{"formula": "monoclinic Zn₅SSe₂Te₂", "sg": "#8", "xc": "PBEsol", "electron effective mass m* [m_e]": 0.10}
{"formula": "stannite-type Cu₂HgGeS₄", "case": "Co incorporated on the Ge sublattice, 1 in 5", "xc": "PBEsol", "total spin magnetic moment of the cell [μB]": 1, "max. atomic spin moment ms [μB]": 0.920}
{"formula": "NaC", "sg": "Immm", "case": "Mg substituting for Na, 1 in 16", "xc": "WC", "computed largest energy gap near the Fermi level [eV]": 3.219, "computed HOMO-LUMO energy gap ΔEHL [eV]": 0.000}
{"formula": "monoclinic Y₄AgSeS₂", "sg": "#10", "xc": "MS0", "mean density of states in a window of roughly ±0.4 eV centred on EF [states/eV per atom]": 0.507}
{"formula": "monoclinic Sr₄Ir₂CdIn₃", "sg": "#8", "xc": "r2SCAN", "computed electronic band gap [eV]": 0.0}
{"formula": "Cs2VOF5", "sg": "I4mm", "case": "(100) surface, 12.4 Å film", "xc": "PET-OMAD-S (machine-learned potential)", "γ_surf [J/m2]": 0.1}
{"formula": "InAu7Ge2", "sg": "I4/mmm", "xc": "r2SCAN", "lattice parameter a [Å]": 4.357, "c-axis lattice parameter [Å]": 20.02}
{"formula": "CsRbPtC2", "sg": "P3m1", "xc": "MACE-MPA-0 (machine-learned potential)", "K0 [GPa]": 37}
{"formula": "hexagonal Au₇Cu₂", "sg": "#189", "case": "Zn incorporated on the Au sublattice (12-fold site), 1 in 21", "xc": "r2SCAN+rVV10", "remark": "doubtful", "mean density of states in a window of roughly ±0.4 eV centred on EF [states/eV per atom]": 0.289}
{"formula": "Rb2In2As2O", "sg": "C2/m", "xc": "HSEsol", "computed electronic band gap [eV]": 1.4}
{"formula": "monoclinic CrAlSe₃", "sg": "#11", "case": "two-dimensional (2D) nanosheet, 1 layer", "xc": "r2SCAN+rVV10", "average nearest-neighbor distance ⟨dNN⟩ [Å]": 2.400, "thickness between the outermost atoms [Å]": 7.237, "lattice parameter a [Å]": 3.726, "unit-cell parameter b [Å]": 6.246}
{"formula": "monoclinic Ta₂CrSe₆", "sg": "#12", "case": "two-dimensional (2D) nanosheet, 1 layer", "xc": "HSE06", "computed electronic band gap [eV]": 0.0}